First-principles data

r²SCAN predicts that a complex of a substitutional hafnium impurity at the aluminum site and a substitutional calcium impurity at the aluminum site in wurtzite aluminium nitride (P6<sub>3</sub>mc) (energetically preferred configuration in each charge state) (remark: not checked against measurements) has a lowest principal value of the elastic dipole (positive if it expands the crystal) (charge +1, Fermi level at the valence band top) of 24.0 eV, a middle principal value of the elastic dipole (positive if it expands the crystal) (charge +1, Fermi level at the valence band top) of 24.6 eV and a highest principal value of the elastic dipole (positive if it expands the crystal) (charge +1, Fermi level at the valence band top) of 28.3 eV.
DD-r2SCAN predicts that Al on Ge's site next to a vacancy of O in α-quartz GeO2 (P3121) (in its lowest form at each charge) (remark: the pair may not be bound; not checked against measurements) has a lowest principal value of the elastic dipole (positive if it expands the crystal) (charge -1, Fermi level at the valence band top) of -4.5 eV, a middle principal value of the elastic dipole (positive if it expands the crystal) (charge -1, Fermi level at the valence band top) of -0.7 eV and a highest principal value of the elastic dipole (positive if it expands the crystal) (charge -1, Fermi level at the valence band top) of 2.3 eV.
HSE gives N on O's site next to Si on Al's site in rhombohedral LaAlO3 (R-3c) (in its lowest form at each charge) (remark: rough, as the host's stress is far from linear; the supercell may bias an open shell's anisotropy; not checked against measurements) a lowest principal value of the elastic dipole (positive if it expands the crystal) (charge +1, Fermi level at the valence band top) of -6.3 eV, a middle principal value of the elastic dipole (positive if it expands the crystal) (charge +1, Fermi level at the valence band top) of -2.2 eV and a highest principal value of the elastic dipole (positive if it expands the crystal) (charge +1, Fermi level at the valence band top) of -0.4 eV.
DD-r2SCAN gives a complex of an oxygen vacancy defect and a substitutional yttrium impurity at the hafnium site in o-hafnium(IV) oxide (Pca2<sub>1</sub>) (energetically preferred configuration in each charge state) (remark: the supercell may bias an open shell's anisotropy; not checked against measurements) a lowest principal value of the elastic dipole (positive if it expands the crystal) (charge 0) of 4.7 eV, a middle principal value of the elastic dipole (positive if it expands the crystal) (charge 0) of 5.7 eV and a highest principal value of the elastic dipole (positive if it expands the crystal) (charge 0) of 8.3 eV.
HSE predicts that Cd on Ga's site in β-Ga2O3 (C2/m) (in its lowest form at each charge) (remark: the supercell may bias an open shell's anisotropy; not checked against measurements) has a lowest principal value of the elastic dipole (positive if it expands the crystal) (charge 0) of 9.1 eV, a middle principal value of the elastic dipole (positive if it expands the crystal) (charge 0) of 11.3 eV and a highest principal value of the elastic dipole (positive if it expands the crystal) (charge 0) of 13.2 eV.
DD-r2SCAN gives a complex of a substitutional phosphorus impurity at the silicon site and a substitutional chlorine impurity at the carbon site in 4H-carborundum (energetically preferred configuration in each charge state) (remark: not checked against measurements) a lowest principal value of the elastic dipole (positive if it expands the crystal) (charge +1, Fermi level at the valence band top) of 13.5 eV, a middle principal value of the elastic dipole (positive if it expands the crystal) (charge +1, Fermi level at the valence band top) of 16.3 eV and a highest principal value of the elastic dipole (positive if it expands the crystal) (charge +1, Fermi level at the valence band top) of 19.9 eV.
r²SCAN predicts that a complex of hydrogen at an interstitial site and a substitutional calcium impurity at the aluminum site in corundum (aluminum(III) oxide) (energetically preferred configuration in each charge state) (remark: the supercell may bias an open shell's anisotropy; not checked against measurements) has a lowest principal value of the elastic dipole (positive if it expands the crystal) (charge +1, Fermi level at the valence band top) of 17.1 eV, a middle principal value of the elastic dipole (positive if it expands the crystal) (charge +1, Fermi level at the valence band top) of 23.9 eV and a highest principal value of the elastic dipole (positive if it expands the crystal) (charge +1, Fermi level at the valence band top) of 27.7 eV.
HSE predicts that a complex of a substitutional magnesium impurity at the gallium site and a substitutional cadmium impurity at the gallium site in hexagonal gallium mononitride (energetically preferred configuration in each charge state) (remark: not checked against measurements) has a lowest principal value of the elastic dipole (positive if it expands the crystal) (charge 0) of 11.2 eV, a middle principal value of the elastic dipole (positive if it expands the crystal) (charge 0) of 14.3 eV and a highest principal value of the elastic dipole (positive if it expands the crystal) (charge 0) of 18.7 eV.
DD-r2SCAN predicts that Se on Si's site next to interstitial Ni in diamond cubic Si (Fd-3m) (in its lowest form at each charge) has a lowest principal value of the elastic dipole (positive if it expands the crystal) (charge +1, Fermi level at the valence band top) of 3.4 eV, a middle principal value of the elastic dipole (positive if it expands the crystal) (charge +1, Fermi level at the valence band top) of 6.3 eV and a highest principal value of the elastic dipole (positive if it expands the crystal) (charge +1, Fermi level at the valence band top) of 9.0 eV.
GGA-PBEsol predicts that ruthenium at an interstitial site in anatase titanium(IV) oxide (I4<sub>1</sub>/amd) (in the energetically most favorable arrangement on its migration route) (remark: a rival form or path lies close; the supercell may bias an open shell's anisotropy; not checked against measurements) has a lowest principal value of the elastic dipole (positive if it expands the crystal) (charge +4, Fermi level at the valence band top) of 15.3 eV, a middle principal value of the elastic dipole (positive if it expands the crystal) (charge +4, Fermi level at the valence band top) of 22.8 eV and a highest principal value of the elastic dipole (positive if it expands the crystal) (charge +4, Fermi level at the valence band top) of 27.7 eV.
HSE predicts that a substitutional vanadium impurity at the zirconium site in monoclinic zirconium(IV) oxide (energetically preferred configuration in each charge state) (remark: not checked against measurements) has a lowest principal value of the elastic dipole (positive if it expands the crystal) (charge +1, Fermi level at the valence band top) of -14.2 eV, a middle principal value of the elastic dipole (positive if it expands the crystal) (charge +1, Fermi level at the valence band top) of -5.1 eV and a highest principal value of the elastic dipole (positive if it expands the crystal) (charge +1, Fermi level at the valence band top) of 4.9 eV.
r²SCAN gives aluminum at an interstitial site in cubic yttrium sesquioxide (in the energetically most favorable arrangement on its migration route) (remark: a rival form or path lies close; not checked against measurements) a lowest principal value of the elastic dipole (positive if it expands the crystal) (charge +1, Fermi level at the valence band top) of 4.3 eV, a middle principal value of the elastic dipole (positive if it expands the crystal) (charge +1, Fermi level at the valence band top) of 4.3 eV and a highest principal value of the elastic dipole (positive if it expands the crystal) (charge +1, Fermi level at the valence band top) of 17.5 eV.
DD-r2SCAN predicts that a complex of a substitutional tantalum impurity at the hafnium site and a substitutional gallium impurity at the hafnium site in hafnium zirconate (HfZrO<sub>4</sub>) (Pc) (chemically ordered alloy, most stable configuration at every charge state) (remark: not checked against measurements) has a lowest principal value of the elastic dipole (positive if it expands the crystal) (charge 0) of -10.3 eV, a middle principal value of the elastic dipole (positive if it expands the crystal) (charge 0) of -9.1 eV and a highest principal value of the elastic dipole (positive if it expands the crystal) (charge 0) of -0.4 eV.
HSE predicts that a complex of a silicon vacancy defect and a substitutional fluorine impurity at the oxygen site in zircon (ZrSiO<sub>4</sub>) (energetically preferred configuration in each charge state) (remark: the supercell may bias an open shell's anisotropy; not checked against measurements) has a lowest principal value of the elastic dipole (positive if it expands the crystal) (charge 0) of 0.5 eV, a middle principal value of the elastic dipole (positive if it expands the crystal) (charge 0) of 4.5 eV and a highest principal value of the elastic dipole (positive if it expands the crystal) (charge 0) of 9.2 eV.
HSE gives a substitutional platinum atom in diamond (carbon) (energetically preferred configuration in each charge state) (remark: the spin is unsure) a lowest principal value of the elastic dipole (positive if it expands the crystal) (charge 0) of 29.4 eV, a middle principal value of the elastic dipole (positive if it expands the crystal) (charge 0) of 30.1 eV and a highest principal value of the elastic dipole (positive if it expands the crystal) (charge 0) of 65.3 eV.
DD-r2SCAN predicts that a complex of hydrogen at an interstitial site and a substitutional sodium impurity at the calcium site in alpha-calcium difluoride (energetically preferred configuration in each charge state) (remark: not checked against measurements) has a lowest principal value of the elastic dipole (positive if it expands the crystal) (charge 0) of -0.3 eV, a middle principal value of the elastic dipole (positive if it expands the crystal) (charge 0) of 1.3 eV and a highest principal value of the elastic dipole (positive if it expands the crystal) (charge 0) of 5.3 eV.